Simulation summary

Q: What does HSE06 hybrid DFT give for LiCoC4O4 (P-43m, no. 215) (pressure: 2 GPa)?
A: The calculated minimum direct band gap is 5.482 eV.

Q: What does r2SCAN meta-GGA give for IrB2 (iridium diboride) (Pmmn, no. 59) (pressure: 15 GPa)?
A: The maximum first-shell bond length around iridium is 2.227 Å and the relative volume change is -4.687 %.

Task: estimate the DFT (PBEsol) result for Mg6S5Te (C2).
Answer: heat of formation -1.30 eV/atom

Task: estimate the PET-OMat-S (machine-learned potential) result for Mn3FeCo4 (P4/mmm, no. 123).
Answer: bulk modulus B0 162 GPa